According to HSE06, a C atom (bonded to 1 O at 1.36 Å and 2 Si at 1.83 to 1.84 Å; 2.2 Å from the defect's centre; 0.8 Å into the 4H-SiC from the interface) at a Si dangling bond (backed by three C) with added F (charge +1; spin moment 1 μB; at the interface) in a stack of SiO2 film on (11-20)-oriented 4H-SiC (remark: one small model of the interface; includes a wider rearrangement of the stack) has an IAO partial charge on C in the ground state of -0.43 e.